First-principles data

- thorium(IV) phosphide [I4̄3d], carriers: holes: PBEsol, with HSE06's band energies hole mobility along the highest-mobility axis (full matrix elements) 120 cm²/Vs, p-type weighted mobility μp(md*/m0)^(3/2) 290 cm²/Vs, hole momentum relaxation time 38 fs, magnitude of the thermoelectric power α for hole doping of 10¹⁸ cm⁻³ within that model 500 uV/K, acoustic scattering fraction of the p-type resistivity ρac/ρ (nearest 5%) 5 %, density of states effective mass m*d of holes from HSE06 bands 1.82 mₑ
- SrPtAg₄ [P6̄m2]: PBEsol volume per atom 20.1 Å^3/atom
- Bi₂Re₂O₇ [Fd3̄m]: r²SCAN ΔEf -1.41 eV/atom
- BiScS₃ [Pnma]: r²SCAN (remark: without LO-TO splitting) highest-frequency Γ mode without LO–TO splitting 336 cm^-1